Computed values

| Compound | Case | Method | Quadrupole coupling eQVzz/h of ²⁷Al [MHz] | Field-gradient asymmetry η | Net spin on the atom (in its Voronoi cell) [electrons] | Net s spin on the atom (in its PAW sphere) [electrons] | Net p spin on the atom (in its PAW sphere) [electrons] |
|---|---|---|---|---|---|---|---|
| wurtzite aluminium nitride | Sc on the Al site paired with Y on the Al site, charge -1, spin 1/2, about C1 symmetry, nucleus: Al with 4 N at 1.87 to 1.90 Å, 5.31 Å from the atom with the most spin | HSE06 | 2.37 | 0.57 | 0.007 | 0.003 | 0.002 |